monoclinic SnWMoS6 in #8 was studied in mBEEF, where its theoretical smallest valence-to-conduction band gap at the same k-point equals 0.658 eV.
The (010) surface of monoclinic Sr2Cu in #12 (t_film = 4.3 Å) was studied in r²SCAN+D3(BJ)-ATM (remark: doubtful), where its electronic density of states near the Fermi level (within about 0.2 eV) equals 0.753 states/eV per atom.
Within DFT-r2SCAN, tetragonal RhPt2Cu4Ni in #139 is found to have an electronic density of states near the Fermi level (within about 0.4 eV) of 1.316 states/eV per atom and an E_mix (ref. RhPt2Cu5 and RhPt2Ni5, both I4/mmm) of 56.39 meV per atom.
Within DFT-HSE06, the (110) surface of cubic TaMoNiAl in #216 (t_film = 6.5 Å) (remark: doubtful: it includes the strain energy of another functional's geometry) is found to have a surface formation energy of 2.45 J/m2.
Within DFT-r2SCAN, the (11-20) surface of rhombohedral Sc2SnN in #166 (t_film = 6.5 Å) is found to have a theoretical energy band gap of 0.00 eV.
A neutral Sc monovacancy (V(Sc)) in rhombohedral Sc6ReO12 in #148 (periodic cell with 38 atoms) was studied in r²SCAN+D3(BJ)-ATM, where its net spin magnetic moment per cell equals 1 μ_B and its largest local spin magnetic moment μ_spin equals 0.694 μ_B.
Within HSE12s, AlB2-type TiB2 in #191 is found to have an electronic density of states near the Fermi level (within about 0.4 eV) of 0.109 states/eV per atom.
The (100) surface of monoclinic TaIrO4 in #12 (t_film = 11.9 Å) was studied in MS0, where its E_vac − E_CBM equals 5.30 eV.
Within DFT-HSE06, a P substitutional on S (P(S)) (3-fold site) in monoclinic HfSnS2Se2 in #5 (1-in-8 replacement) (remark: doubtful: it includes the strain energy of another functional's geometry) is found to have a substitution energy E_sub of 1.98 eV.
Within rVV10, tetragonal HfScMn4Al8 in #123 is found to have a MCA energy (positive for easy-axis anisotropy) of 0.008 meV per atom, a K_MCA (> 0 for an easy axis) of 0.081 MJ/m³, a μ_orb of the most magnetic element of 0.047 μ_B, an E_mix (ref. ScMn2Al4 and HfMn2Al4, both I4/mmm) of 3.107 meV per atom, a ν_VRH of 0.232 and a polycrystalline longitudinal elastic wave velocity v_l of 6.479 km/s.
A Mn substitutional on Ge (Mn(Ge)) in thortveitite-type Sc2Ge2O7 (1-in-6 replacement) was studied in HISS, where its theoretical max. energy gap near E_F equals 3.830 eV, its theoretical HOMO-LUMO energy gap ΔE_HL equals 3.830 eV, its net spin magnetic moment per cell equals 3 μ_B and its largest local spin magnetic moment μ_spin equals 2.569 μ_B.
Measurements on GaSe (phase not stated) find a smallest direct gap of 2.13 eV (single crystal, 10 K, direct, at zone centre, n=1 exciton energy plus binding energy, excitonic reflection spectrum). Within HSE12s, γ′-GaSe is found to have a theoretical smallest valence-to-conduction band gap at the same k-point of 1.810 eV.
Within HSE12, the (100) surface of Nb6WPd in I4/mmm (9.2 Å film) is found to have a workfunction of 4.34 eV.
Within TM, orthorhombic Zr2CSi in #31 is found to have an electronic density of states near the Fermi level (within about 0.2 eV) of 0.332 states/eV per atom.
The (110) surface of tetragonal Zr5Zn4Ga in #123 (t_film = 4.4 Å) was studied in PET-MAD-S 1.6 (machine-learned potential), where its surface formation energy equals 1.76 J/m2.
A neutral Te vacancy (next to 2 Cd and 2 Mg) in Mg2CdZnTe4 in Pmm2 (32-atom cell, from the pure elements) was studied in r²SCAN+SOC, where its formation energy equals 3.03 eV.
The (101) surface of tetragonal PdAuAl4 in #123 (t_film = 3.4 Å) was studied in DFT-PBEsol, where its surface formation energy equals 1.09 J/m2.
hexagonal CaYPt4Sn2 in #187 was studied in PET-MAD-S 1.6 (machine-learned potential), where its E_f equals -0.96 eV per atom.
monoclinic Cs4LiAg3Ti2Te8 in #5 was studied in DFT (LDA) (remark: doubtful: it includes the strain energy of another functional's geometry), where its E_mix (ref. Cs2Li2TiTe4 and Cs2Ag2TiTe4, both C222) equals 0.031 meV per atom.
A Ta substitutional on Co (Ta(Co)) in B2 CoAl (1-in-16 replacement) was studied in DFT-r2SCAN (remark: doubtful: the cells may be in different spin or electronic states, so their differences needn't come from the stated change), where its substitution energy E_sub equals 2.57 eV.
P substituting for S in CuAlSSe in Cc (1 in 10) was studied in r²SCAN+D3(BJ)-ATM, where its substitution energy E_sub equals 1.95 eV.
CrCoNiPt in Pmmm was studied in LDA (VWN) (remark: doubtful), where its magnetic moment equals 0.30 μ_B/atom.
An In substitutional on Au (In(Au)) in tetragonal YAu2 in #139 (1-in-18 replacement) was studied in mBEEF (remark: doubtful: it includes the strain energy of another functional's geometry), where its substitution energy E_sub equals 0.86 eV.
Within rMS-RPBEl, a Sb substitutional on Te (Sb(Te)) (site 4 of 4) in monoclinic HfZr3Se4Te4 in #8 (12.5% Sb substitution) is found to have an electronic density of states near the Fermi level (within about 0.4 eV) of 0.263 states/eV per atom.